Calculated properties

N12-SX run on monoclinic Y₅Sc₃As₄P₄ in C2/m, monoclinic finished: energy of mixing from Y5Sc3As8 and Y5Sc3P8 in the R-3m structure = 8.375 meV/atom
DFT-LDA run on rhombohedral Y₅Sc₃As₇P in R3m, rhombohedral (remark: doubtful: it includes the strain energy of another functional's geometry) finished: energy of mixing from Y5Sc3As8 and Y5Sc3P8 in the R-3m structure = 4.883 meV/atom